Calculated properties

According to LAK on r2SCAN geometries, an O atom (bonded to 2 In and 2 Ga; 3.22 Å from the defect) at interstitial H (charge +1; as a hydroxyl; nearest metals Zn at 2.2 Å, In at 2.6 Å, Ga at 2.7 Å, In at 2.8 Å and Ga at 2.9 Å) in amorphous InGaZnO4 (remark: such values missed their lab check; a learned potential made the glass) has a ¹⁷O C_Q of 3.03 MHz.